{"compound": "monoclinic Pb1 S1 Se2 Te1 Zn3", "space_group": "Pm", "method": "r2SCAN50", "theoretical band gap [eV]": 3.95}
{"compound": "tetragonal silver bismuth fluoride (AgBiF4)", "space_group": "P4/mmm", "method": "PBEsol+D3(BJ)", "energy of formation [eV/atom]": -1.99}